quartz (SiO2) (space group P3_221), Fe(Si), charge +1, spin 3/2, about C2 symmetry, nucleus: O with 2 Si at 1.60 to 1.63 Å, 4.22 Å from the atom with the most spin, mean of 2 alike, the lower in isotropic coupling's size of 2 such | r2SCAN on HSE06 geometries (remark: in a test radical the isotropic part was over 25% off the all-electron value) | a_iso(¹⁷O) -0.83 MHz | ¹⁷O anisotropic hfi parameter (A∥ − a)/2 -0.58 MHz
o-HfO2 (space group Pca2_1), v(O), charge -1, spin 1/2, on the O site with 4 Hf at a mean 2.18 Å, about C1 symmetry, nucleus: O with 3 Hf at 2.02 to 2.17 Å, 5.5 Å from the atom with the most spin | r2SCAN on HSE06 geometries (remark: the electron may be partly the host's own; in a test radical the isotropic part was over 25% off the all-electron value) | a_iso(¹⁷O) -7.83 MHz | ¹⁷O anisotropic hfi parameter (A∥ − a)/2 -0.92 MHz